Simulation summary

Within SCAN, Ba2ZrSnO6 in P4/mmm, no. 123 is found to have a formation energy of -3.11 eV/atom. ordered In0.6Ga0.4Sb in I-4m2, no. 119 was studied in HSE06 (remark: doubtful: it includes the strain energy of another functional's geometry), where its formation energy equals -0.22 eV/atom. Within SevenNet-l3i5 (machine-learned potential), MnFeSi in Cm, no. 8 is found to have a formation energy of -0.42 eV/atom. Ta3Mo5 in Imm2, no. 44 was studied in PET-OMAD-S (machine-learned potential), where its formation energy equals -0.14 eV/atom. Within LDA, LaOs2Zn2C in P4/mmm, no. 123 is found to have a formation energy of -0.17 eV/atom. Within PBEsol, Ag5Al4 in I4/mmm, no. 139 is found to have a formation energy of -0.06 eV/atom. Within HSE06, CaYCo2Al in Imm2, no. 44 (remark: doubtful: it relaxed to a cell whose proportions differ from the given one's by over 8%) is found to have a formation energy of 0.09 eV/atom. Within r2SCAN, RbLiAgF6 in P-31c, no. 163 is found to have a formation energy of -1.96 eV/atom. Ni8As2P in C2/m was studied in HSE06 (remark: doubtful: it includes the strain energy of another functional's geometry), where its formation energy equals -0.33 eV/atom. Within SevenNet-l3i5 (machine-learned potential), In2F3 in C2/m is found to have a formation energy of -2.08 eV/atom. In3AlN2As2 in P3m1, no. 156 was studied in MACE-MPA-0 (machine-learned potential), where its formation energy equals 0.00 eV/atom. Cu2In3Bi in Fmm2, no. 42 was studied in BEEF-vdW, where its formation energy equals 0.05 eV/atom. Within SevenNet-0 (machine-learned potential), CaLaNi4As4 in P4/mmm, no. 123 is found to have a formation energy of -0.77 eV/atom. KInSe2 in I-42d was studied in RPA@r²SCAN, where its formation energy equals -1.03 eV/atom. Ba2SrRhSe6 in Fm-3m, no. 225 was studied in PET-OMat-S (machine-learned potential), where its formation energy equals -1.02 eV/atom. Within RPA@r²SCAN, rock-salt InP in Fm-3m is found to have a formation energy of -0.07 eV/atom. Measurements on InP (F-43m) find a formation enthalpy of -88.7 kJ/mol (298 K). Fe2Pd5 in C2/c, no. 15 was studied in MACE-MPA-0 (machine-learned potential), where its formation energy equals -0.08 eV/atom. Au2Ag6As in Immm, no. 71 was studied in HSE06, where its formation energy equals 0.00 eV/atom. Within SevenNet-0 (machine-learned potential), Cu2HgTiS2Se2 in Fmm2 is found to have a formation energy of -0.52 eV/atom. Ti5CrN6 in C2/m was studied in HSE06 (remark: not the ground state; doubtful), where its formation energy equals -1.63 eV/atom. Ir7Ag in Fm-3m was studied in r2SCAN, where its formation energy equals 0.24 eV/atom. CrCo2B4 in Immm, no. 71 was studied in AM05 (remark: doubtful: it includes the strain energy of another functional's geometry), where its formation energy equals -0.49 eV/atom. Within PBEsol, Sr2Au6Sn in C2/m, no. 12 is found to have a formation energy of -0.51 eV/atom. BaIn6Al2 in P4/mmm, no. 123 was studied in LDA, where its formation energy equals -0.13 eV/atom. Within PET-OMat-S (machine-learned potential), Ca2Pd2Sn3Pb in Cm is found to have a formation energy of -0.63 eV/atom. Within N12, LaIn2BiTe4 in P2/m, no. 10 is found to have a formation energy of -0.55 eV/atom. Be4ZnS5 in I-4m2, no. 119 was studied in PET-OMat-S+D3(BJ) (machine-learned potential), where its formation energy equals -1.08 eV/atom. SrPdCuGe2 in I-4m2, no. 119 was studied in MACE-MPA-0 (machine-learned potential), where its formation energy equals -0.54 eV/atom. Within GAM, Zr6NiIn2 in P-62m, no. 189 is found to have a formation energy of -0.22 eV/atom. TaNb3Pd2Si4 in Cm, no. 8 was studied in PET-OMat-S (machine-learned potential), where its formation energy equals -0.63 eV/atom. InAlPSb in P3m1 was studied in HSE06, where its formation energy equals -0.32 eV/atom. Mn4Pt2Pd2CoNi3 in I4mm was studied in LDA (remark: doubtful: it includes the strain energy of another functional's geometry), where its formation energy equals 0.13 eV/atom.